DFT results

With PBEsol, we obtain for monoclinic SiGe (space group C2/m, No. 12) an average volume per atom of 21.4 Å^3/atom.